Calculated properties

| formula | symmetry | theory | remark | energy of mixing from YSc3N4 and YAl3N4 in the Pmmm structure [meV/atom] |
|---|---|---|---|---|
| orthorhombic YScAl<sub>2</sub>N<sub>4</sub> | Pmmm, No. 47 | r2SCAN+rVV10 | doubtful: the cell and its end members may not have kept one structure | 164.6 |